Computed values

Formula & Space group & Case & measured & Method & Remark & Result \\
\hline
Sc$_{6}$CoNi$_{3}$Zn$_{2}$ intermetallic & I4mm, No. 107 & - & - & DFT (r2SCAN) & - & formation energy -0.4 eV per atom \\
gallium(II) bromide (GaBr$_{2}$) & C2/m, No. 12 & - & - & PET-OMat-S+D3(BJ) (machine-learned potential) & - & formation energy -1.0 eV per atom \\
InAl$_{3}$P$_{2}$As$_{2}$ & P$\bar{4}$m2, No. 115 & +2% uniaxial strain along [110] & - & PET-OMAD-S (machine-learned potential) & - & mean lattice thermal conductivity at 300 K 14.59 W/(m K); lattice thermal conductivity across the c axis at 300 K 17.81 W/(m K); lattice thermal conductivity along the c axis at 300 K 8.170 W/(m K); mean lattice thermal conductivity at 300 K with a single isotope of each element 14.61 W/(m K) \\
CaPtAsN & P4/nmm & - & - & PET-OMat-S (machine-learned potential) & - & volume 18 Å³ per atom \\
zinc-blende beryllia & - & at 2 GPa & BeO (P63mc) at ambient pressure: thermal conductivity 2.5 W/(cm K), or 250 W/(m K) (approximate) & DFT (PBEsol) & - & mean lattice thermal conductivity at 300 K 432.8 W/(m K); mean lattice thermal conductivity at 300 K with a single isotope of each element 443.3 W/(m K) \\
RbCd$_{5}$ intermetallic & P6/mmm, No. 191 & - & - & hybrid DFT (HSE06) & - & density of states within about 0.2 eV of the Fermi level 0.381 states/eV per atom \\
Ba$_{2}$SrSO$_{6}$ & Fm$\bar{3}$m, No. 225 & at 4.5 GPa & - & DFT (r2SCAN) & - & lattice constant a 8.094 Å; density 6.143 g/cm³; mean distance to the nearest neighbour 1.991 Å; shortest distance from Sr to its first shell of neighbours 2.363 Å; longest distance from Sr to its first shell of neighbours 2.363 Å; change in volume -3.247 % \\
antifluorite magnesium germanide & - & - & - & PET-OMAD-S (machine-learned potential) & - & volume 21 Å³ per atom \\
PbZn$_{3}$Te$_{4}$ (lead zinc telluride) & P$\bar{4}$3m, No. 215 & - & - & DFT (r2SCAN) & doubtful: the gap is so narrow that the bands may be inverted & mean electron effective mass 0.16 electron masses \\
CsLiZnO$_{2}$ (cesium lithium zinc oxide) & P3m1, No. 156 & - & - & DFT (PBEsol) & - & theoretical band gap 2.0 eV \\
Cs$_{2}$HgCl (cesium mercury chloride) & Cmcm, No. 63 & - & - & DFT (PBEsol) & - & lowest optical phonon at the zone centre (negative if imaginary) 15.26 cm⁻¹ \\
CsAgH$_{2}$I$_{4}$ & I422, No. 97 & - & - & DFT (PBEsol) & - & lowest optical phonon at the zone centre (negative if imaginary) -72.15 cm⁻¹ \\